Computed values

With r2SCAN meta-GGA, we obtain for CHf₄N₃ [C2/m, No. 12] a DOS near E_F (about ±0.4 eV) of 0.250 states/eV per atom. With PBE+D3(BJ), we obtain for a freestanding sheet of In₂SSe [P3̄m1, No. 164] (1 ML) a calculated minimum vertical band gap of 1.854 eV.